Calculated properties

compound	symmetry	system	method	remark	result
amorphous 2:3:1 indium-gallium-zinc oxide	-	O atom (bonded to 2 In, 1 Ga and 1 Zn; 3.52 Å from the defect) at an O vacancy holding two H (charge 0; as two H on metals; the missing O was bonded to 1 In and 2 Ga; nearest metals Ga at 1.8 Å, In at 2.2 Å, Ga at 2.4 Å, Ga at 3.4 Å and Ga at 3.8 Å)	r2SCAN	such values missed their lab check; a learned potential made the glass	quadrupole coupling C_Q of ¹⁷O -2.50 MHz; field-gradient asymmetry η 0.39
reactant complex of the gas-phase abstraction MoH2(EtCp)2 + NH2 → MoH(EtCp)2 + NH3	-	total electron spin 1/2	PBE0-D3(BJ)//ωB97X-D3(BJ)	not checked against measurements	enthalpy at 298 K relative to the separated reactants -16.1 kJ/mol
exchange reaction Ta(CH3)3Cl2(g) + Zn(C2H5)2(g) → Ta(C2H5)(CH3)3Cl(g) + Zn(C2H5)Cl(g)	-	-	PBE0-D3(BJ)//ωB97X-D3(BJ)	not checked against measurements	reaction enthalpy at 298 K 26.4 kJ/mol
one F atom replacing one O atom in amorphous In-Ga oxide (In:Ga atomic ratio 1:1)	-	site: O, original bonds: O–Ga 1.90 Å, O–Ga 1.92 Å, O–In 2.24 Å	DD-PBE0	a learned potential made the glass; not checked against measurements; one site in one model; one of its charges may have a lower form; may include the glass's own relaxation	transition level below conduction band (+1/-1) -0.35 eV
short-circuited TiN(111)/wz-Al0.67Sc0.33N(0001)/TiN(111) heterostructure with each electrode terminated by its Ti plane	-	8 cation planes thick, ordered alloy with zigzag chains of the rarer cation, rock-salt TiN strained to fit the film, abrupt single-domain model, polarized from bottom to top, with one added N atom in the layer of cation plane 6 from the bottom, one per 55 Å², neutral cell, planes counted from the interface that the polarization points away from	r2SCAN+rVV10	not checked against measurements; the electrode is strained by up to 5.6%	defect-induced band shift relative to the Fermi level in cation plane 1 0.04 eV; defect-induced band shift relative to the Fermi level in cation plane 2 0.20 eV; defect-induced band shift relative to the Fermi level in cation plane 3 0.37 eV; defect-induced band shift relative to the Fermi level in cation plane 4 0.52 eV; defect-induced band shift relative to the Fermi level in cation plane 5 0.56 eV; defect-induced band shift relative to the Fermi level in cation plane 6 0.64 eV
Ti vacancy in a stack of amorphous HfO2 and amorphous SiO2 between TiN(001) electrodes with 1.7 more O per nm²	-	4.2 Å inside the electrode from interface 1 (with the amorphous HfO2), at a site bonded to 6 N, 8.6×10¹³ per cm²	r2SCAN	one site in one model; not checked against measurements	formation energy at the electrode's Fermi level (against hcp Ti) 3.00 eV
hexagonal La2O3	No. 164	complex formed by a Si atom occupying a La lattice site and an Al atom occupying a La lattice site, charge -1, C1 symmetry, local vibrational mode: the 2nd highest of 7, mainly a stretch of O-Si	HSE06 at r2SCAN's lattice	its lab check passed, but had no case like this; the structure may be metastable in r2SCAN	harmonic wavenumber 706 cm-1
aqueous SiH2(OH)-SnH3 + HF2⁻ reaction (Si–Sn cleavage, SiGeSn cluster model)	-	explicit solvation by 3 further H2O, 1 mol dm⁻³ etchant, by an associative mechanism	PBE0-D3(BJ)/SMD//B3LYP-D4	this method missed its lab check	Gibbs energy of the reactant complex relative to the separated reactants (25 °C) 16.2 kJ/mol; Gibbs energy of the first intermediate relative to the separated reactants (adduct, 25 °C) 33.5 kJ/mol; Gibbs energy of the second intermediate relative to the separated reactants (with the bond broken and a new group on the center, 25 °C) -7.2 kJ/mol; Gibbs energy of the third transition state relative to the separated reactants (Si-F forms and H transfer, 25 °C) 12.6 kJ/mol; Gibbs energy of the third intermediate relative to the separated reactants (with the bond broken and a new group on the center, 25 °C) -1.6 kJ/mol; Gibbs energy of the fourth intermediate relative to the separated reactants (with the bond broken and a new group on the center, 25 °C) -10.3 kJ/mol
Nb(110) + 1.1 S/nm² (adsorbed on the bare surface)	-	0.92 nm² surface cell	r2SCAN+rVV10	-	mean Bader charge before the modification (surface Nb bonded to 1 S of the added atoms) -0.10 e; mean Bader charge after the modification (surface Nb bonded to 1 S of the added atoms) 0.22 e; mean length of the intact back bonds to Nb before the modification (surface Nb bonded to 1 S of the added atoms) 2.827 Å; mean length of the intact back bonds to Nb after the modification (surface Nb bonded to 1 S of the added atoms) 2.853 Å
amorphous In-Zn oxide (In:Zn = 5:1)	-	O atom (neighbours Zn at 1.91 Å (which has 4 O), Zn at 1.94 Å (5 O), In at 2.07 Å (5 O), In at 2.34 Å (6 O)), defect-free, quenched sample 5, 1 eV broadening, energy scale calibrated to ZnO's measured peak	r2SCAN with half a core hole	such values missed their lab check; a learned potential made the glass	onset of the O K-edge absorption (where the cross-section reaches 0.25 Mb) 531.70 eV; centroid of the O K-edge absorption (over 528 to 548 eV) 538.89 eV; peak energy of the O K-edge absorption (1st of 4 peaks) 535.4 eV; peak energy of the O K-edge absorption (2nd of 4 peaks) 537.8 eV; peak energy of the O K-edge absorption (3rd of 4 peaks) 541.2 eV; peak energy of the O K-edge absorption (4th of 4 peaks) 545.6 eV
bare tetragonal SrTiO3(001), SrO-ended	-	ordered monolayer of the phosphonic acid C8H19O3P (R-PO(OH)2 → RPO3H* + H*, R = octyl, H* on a surface anion), surface density 3.3 molecules per nm², 1 in each cell	rev-vdW-DF2	this kind of calculation missed its lab check; such tilts were far too large	tilt of the tails from the surface normal 56 degrees
hydroxylated m-HfO2(-111) with terminal and bridging OH coverages of 2.3 and 2.3 nm⁻²	-	N atom (bonded to 2 C and Hf; one of 4 alike) of intact adsorbed Hf(NEt2)4, coverage = 0.57/nm2	PBEsol ΔSCF on r2SCAN+rVV10 geometries	not checked against measurements; at best metastable, as a reacted form is lower	core-level N 1s binding-energy shift (relative to N bonded to 2 C and Hf in gaseous Hf(NEt2)4) -0.61 eV
reaction Ta(N(CH3)2)5(g) + SiH2Cl2(g) → Ta(N(CH3)2)4(SiHCl2)(g) + HN(CH3)2(g)	-	-	ωB97X-D3(BJ)	-	reaction entropy at 298 K and 1 bar 12.5 J/(mol K); zero-point contribution to the reaction enthalpy 9.1 kJ/mol
second transition state in the aqueous cleavage of the Si-O bond of Si(CH3)2(OH)-OH (a cluster model of a low-k organosilicate) by OH⁻	-	3 further explicit waters, etchant at 1 mol/L, associative path; at this point: Si-O breaks	ωB97M-V/SMD//B3LYP-D4	-	Si-O Wiberg bond order (bond to the leaving group) 0.22; intrinsic atomic orbital charge on the central Si 1.69 e; intrinsic atomic orbital charge on the leaving O -0.89 e
alpha-BeO	-	As at an interstitial site, charge state +3, free-carrier scattering neglected, defect concentration 1 × 10²⁰ cm⁻³, directionally averaged	PBEsol (partly with r2SCAN force constants) + T-matrix and Boltzmann transport	the same calculation in r2SCAN missed its lab check on dopants that give free carriers; the defect's scattering is probably a little low	lattice thermal conductivity at 300 K (free paths limited by boundaries to 20 nm) 32.4 W/(m K); lattice thermal conductivity at 300 K (free paths limited by boundaries to 100 nm) 54.2 W/(m K); lattice thermal conductivity at 300 K (free paths limited by boundaries to 1000 nm) 73.5 W/(m K)
TiN(100) with each replaced N exchanged for 2 O, 2.8 per nm², starting from the bare surface	-	recoil ejection of O from the surface, topmost O, bonded to 1 surface Ti atom, initial velocity along the outward normal, 0.71 nm² supercell, T = 0 K	r2SCAN	-	length of its O-Ti bond to the surface (before the kick) 1.64 Å; Bader charge of the kicked O (before the kick) -0.89 e; mean Bader charge of the Ti bonded to it (before the kick) 1.99 e
SiH3CH3 adsorbed on Si-terminated tetragonal WSi2(112) precovered with 4.0 N(CH3)2 per nm²	-	1.24 nm² cell	r2SCAN+rVV10//rev-vdW-DF2	the same calculation in rev-vdW-DF2 missed its lab check on clean surfaces	adsorption energy (negative if bound) -0.31 eV; change in adsorption energy from the clean surface (positive if weaker) 0.01 eV
C on Ga's site with added H near the interface of Al2O3 on GaN(0001)	-	3.3 Å from the Al2O3/Ga-face GaN(0001) interface (interface 1), on the GaN side	HISS	one site in one model; the passivant doesn't stay bonded at the defect; includes a wider rearrangement of the stack; involves a charge at which the stack's own anions bond to each other; the same calculation in HSE06 missed its lab check	transition level above valence band of GaN (+4/+2) 1.21 eV
reaction MoH2Cp2* → MoH2(cyclo[CCHCHCHCH])(Cp)* + H* on Si-terminated tetragonal MoSi2(112) precovered with 19.4 Mo per nm²	-	surface cell area 1.65 nm²	r2SCAN+rVV10//rev-vdW-DF2	the same calculation in rev-vdW-DF2 missed its lab check on clean surfaces' barriers; an adsorbate's ring lies on the surface, and has nearly left its metal; an adsorbed state may be short-lived	activation barrier from the adsorbed reactant 0.45 eV
4H-SiC	P63mc	Be on Si's site next to Cl on C's site, 4H polytype, charge -1, on the Si site with 4 C at 1.88 to 1.89 Å and the C site with 4 Si at 1.88 to 1.90 Å, atom: Be with 3 C at 1.81 Å and 1 Cl at 2.22 Å, part of the defect	r2SCAN ΔSCF	such values missed their lab check, which had only other elements	core-level Be 1s binding-energy shift (relative to Be on Si's site at charge -2) 1.17 eV
layered hexagonal GaN alloyed with Zn and Ti (16.7% and 16.7% of the cation sublattice, respectively), flat layers imposed	-	wz (0001) in-plane lattice, ε_∥ = +2%, 1 SQS, Ga32Zn8Ti8N48	r2SCAN	not checked against measurements	lattice constant a 3.281 Å; lattice constant c 4.784 Å
CH3CH(CH3)NCHCNCH(CH3)CH3(ads) on CoSi2(110) with Co/Si termination	-	-	r2SCAN+rVV10//rev-vdW-DF2	the same calculation in rev-vdW-DF2 missed its lab check	formation energy (against CH4(g), NH3(g) and H2(g)) 6.43 eV
GaAs	-	Ga on the As site, spin magnetic moments of 1 and 0 μB in charge states -1 and -2, respectively	HSE06	such barriers missed their lab check, and real ones can be far lower	classical capture barrier from the configuration-coordinate curves (electron capture at charge -1) 0.10 eV; Marcus capture barrier (electron capture at charge -1) 0.16 eV; Marcus capture barrier (hole capture at charge -2) 0.30 eV
a single Fe adatom at a B step (with a triangular microfacet) of Rh(111)	-	-	transition-state theory on RPBE with PBEsol's prefactor	the same calculation in r2SCAN+rVV10 missed its lab check on barriers	rate per path of hopping on the terrace (25 °C) 2.2e+09 s⁻¹; rate per path of hopping on the terrace (100 °C) 9.1e+09 s⁻¹; rate per path of hopping on the terrace (250 °C) 4.7e+10 s⁻¹; rate per path of hopping on the terrace (400 °C) 1.2e+11 s⁻¹
HfC	No. 225	Pt atom occupying a C lattice site	r2SCAN	not checked against measurements	solution energy (against bulk Pt and diamond) 3.91 eV
non-crystalline In-Ga oxide of metal composition In:Ga = 1:5	-	O atom (bonded to 3 Ga; 2.97 Å from the defect) at an O vacancy holding one H (charge +1; as H on metal; the missing O was bonded to 4 Ga; nearest metals Ga at 1.9 Å, Ga at 2.2 Å, Ga at 2.3 Å, Ga at 2.5 Å and Ga at 3.3 Å)	r2SCAN	such values missed their lab check; a learned potential made the glass	quadrupole coupling C_Q of ¹⁷O 5.11 MHz; field-gradient asymmetry η 0.13
ZrC	No. 225	Cd atom occupying a Zr lattice site	r2SCAN	not checked against measurements	solution energy (against bulk Cd and bulk Zr) 6.99 eV
initially bare Mo(211), after adsorbing 6.2 S per nm²	-	reaction S(g) → S(surface), 0.97 nm² cell	RPBE//r2SCAN+rVV10	r2SCAN+rVV10 missed its lab check; r2SCAN+rVV10's magnetism here may be an artefact	mean reaction energy (from zero up to this coverage) -5.31 eV
the reaction AlH3(N(CH3)3)* → AlH2(N(CH3)3)* + H* on Al-terminated Al3Ta(110) precovered with 8.6 CH3O per nm²	-	1.4 nm² cell	optB88-vdW//rev-vdW-DF2	the same calculation in rev-vdW-DF2 missed its lab check on clean surfaces' barriers; the layer has a lower arrangement that the search missed; the surface itself rearranges; the layer rearranges into a higher form than its reference, and a lower one may exist; any barrier to entering the layer is left out; only an estimate, as no saddle converged	energy of the transition state relative to the gas-phase reactant -0.07 eV
gaseous YCp2Br	-	name: bromobis(cyclopentadienyl)yttrium	binary-encounter-Bethe (BEB) theory on Hartree-Fock orbitals with an ωB97M-V threshold	not checked against measurements	total electron-impact ionization cross section at 10 eV 0.605 Å²; total electron-impact ionization cross section at 12 eV 2.76 Å²; total electron-impact ionization cross section at 15 eV 6.08 Å²; total electron-impact ionization cross section at 20 eV 12.3 Å²; total electron-impact ionization cross section at 30 eV 20.9 Å²; total electron-impact ionization cross section at 50 eV 27.9 Å²
La2Si2O7 in the amorphous state	-	one Kr atom, at one cell's bottleneck, in a ring of 5 La and 5 O atoms, centred 1.63 Å from the nearest atom of the undisturbed glass, closest contact Kr to O 2.67 Å	transition-state theory on r2SCAN+rVV10	not checked against measurements; a learned potential made the glass; bonds of the glass change; a lower path may be missing; the top is approximate, as no saddle converged; uncertain by an order of magnitude or more; a real film may be far more permeable	log10 of the permeability in mol/(m s Pa) (that cell's, dilute gas, 25 °C) -71.8; log10 of the permeability in mol/(m s Pa) (that cell's, dilute gas, 200 °C) -50.6; log10 of the permeability in mol/(m s Pa) (that cell's, dilute gas, 400 °C) -39.8; log10 of the permeability in mol/(m s Pa) (that cell's, dilute gas, 900 °C) -28.9
O + Ga(C2H5)3 → OH + Ga(C2H4)(C2H5)2 (abstraction, gas phase)	-	-	transition-state theory with Eckart tunneling on r2SCAN-D4//ωB97X-D3(BJ)	in ωB97M-V at 300 °C it's limited by collisions, so only an upper bound; overstated, as the saddle lies below the reactants; the pair may be trapped as a complex	log10 of the rate constant in cm³ molecule⁻¹ s⁻¹ (100 °C, high-pressure limit) -9.2; log10 of the rate constant in cm³ molecule⁻¹ s⁻¹ (200 °C, high-pressure limit) -9.2; log10 of the rate constant in cm³ molecule⁻¹ s⁻¹ (300 °C, high-pressure limit) -9.1; log10 of the rate constant in cm³ molecule⁻¹ s⁻¹ (400 °C, high-pressure limit) -9.1